Simulation summary

N12-SX run on trigonal Mo2SSeTe2 (P3m1, no. 156) finished: theoretical band gap Eg = 0.35 eV
vdW-DF-C09 run on hexagonal ScHBr2 (P6_3/mmc, no. 194) finished: mean atomic volume = 18.7 Å³/atom
rVV10 run on VSeCl (C2/m) (remark: doubtful) finished: unit-cell parameter a = 13.03 Å, lattice angle β of the conventional cell = 105.9 °
GGA-PBEsol run on Li2BaSe2 (I4/mmm) finished: elastic tensor component C13 = 24.66 GPa, elastic tensor component C33 = 70.82 GPa, elastic tensor component C44 = 21.69 GPa, Poisson's ratio (Voigt–Reuss–Hill average) = 0.248, longitudinal sound velocity vl (polycrystalline) = 4.021 km/s, transverse elastic wave velocity in the polycrystal = 2.327 km/s
HLE16 run on tetragonal cesium barium antimonide (CsBaSb) (P4/nmm, no. 129) (remark: doubtful) finished: harmonic mean of the directional hole effective masses = 1.848 m_0
PET-OMat-S (machine-learned potential) run on cubic intermetallic CaCu4In (F-43m, no. 216), [001] axis strained uniaxially by -0.75% finished: E(ε) − E(0) = 0.213 meV atom⁻¹, uniaxial stress (tension positive) = -0.591 GPa
rSCAN run on orthorhombic tungsten phosphide finished: near-Fermi-level density of states (DOS, window half-width ≈ 0.2 eV) = 0.366 states/eV per atom
PET-MAD-S 1.6 (machine-learned potential) run on orthorhombic intermetallic ScCu2Au2Sn (Imm2, no. 44) finished: highest Gamma-point phonon wavenumber of the calculated cell = 267.5 1/cm
PET-OMAD-S (machine-learned potential) run on monoclinic Ba2N2Cl (C2/c, no. 15) (remark: without LO-TO splitting) finished: top zone-centre optical mode = 1311 1/cm
r²SCAN+rVV10 run on wolframite-type magnesium molybdate, biaxially strained by -3.6% in the (001) plane, cell otherwise fixed finished: E(ε) − E(0) = 32.16 meV atom⁻¹, average in-plane normal stress (+ tensile, − compressive) = -14.56 GPa
PET-OMat-S (machine-learned potential) run on trigonal Mo2TiCN2 (P3m1, no. 156) finished: lowest optical phonon frequency at Γ (imaginary shown as negative) = 142.2 1/cm
SCAN+rVV10 run on Cs2RbTlCl4 (I4/mmm), +2% uniaxial strain along [001] finished: mean atomic volume = 38.3 Å³/atom
HISS run on Ba2TeH2 (P-3m1), at 8 GPa finished: theoretical band gap Eg = 2.26 eV
r2SCAN meta-GGA run on hexagonal Mg2Ba2P2O (P6_3/mmc, no. 194) finished: enthalpy of formation = -1.65 eV/atom
r2SCAN meta-GGA run on cubic intermetallic MgHfPd2 (Fm-3m, no. 225), biaxially strained by +3% in the (111) plane, cell otherwise fixed finished: lowest optical phonon frequency at Γ (imaginary shown as negative) = 75.61 1/cm
MS0 run on trigonal rubidium lanthanum tin bromide (RbLaSnBr6) (P312, no. 149), biaxially strained by +2% in the (11-20) plane, cell otherwise fixed finished: theoretical band gap Eg = 3.58 eV
HSE06 hybrid DFT run on YInS2 (R-3m), on the lattice of ScInS2 finished: theoretical band gap Eg = 1.22 eV
r2SCAN meta-GGA run on Mg6Ga2N (Fm-3m) finished: near-Fermi-level density of states (DOS, window half-width ≈ 0.4 eV) = 0.374 states/eV per atom, highest Gamma-point phonon wavenumber of the calculated cell = 499.2 1/cm
HSE06 hybrid DFT run on rhombohedral intermetallic YNiGa2 (R-3m, no. 166) finished: enthalpy of formation = -0.64 eV/atom
PET-OMat-S (machine-learned potential) run on cubic zirconium iron oxide (Zr3FeO) (Pm-3m, no. 221) (remark: not the ground state) finished: lowest optical phonon frequency at Γ (imaginary shown as negative) = 136.4 1/cm
HSE06 hybrid DFT run on Sc4Sb3S (Cmmm), on the lattice of Sc4As3S finished: theoretical band gap Eg = 0.00 eV
HSE12s run on tetragonal intermetallic HgZnSn2Bi4 (I-4, no. 82) finished: theoretical band gap Eg = 0.00 eV
r²SCAN-L run on Ca2PtGaO6 (R-3) finished: near-Fermi-level density of states (DOS, window half-width ≈ 0.4 eV) = 0.485 states/eV per atom
r2SCAN meta-GGA run on cubic barium palladium telluride (BaPdTe) (F-43m, no. 216) (remark: doubtful) finished: lowest optical phonon frequency at Γ (imaginary shown as negative) = 24.22 1/cm